{"compound": "Cs3PtAu2", "space_group": "P6_3/mmc, #194", "method": "r2SCAN+rVV10", "net moment [μB/atom]": 0.00}